cubic PdMg2 (Fm-3m) / EAM (force field) (remark: without LO-TO splitting) / highest optical phonon frequency at Γ 227 cm⁻¹